CsSn2I5 (C2/m, monoclinic)
functional: HSE06
calculated energy gap: 1.33 eV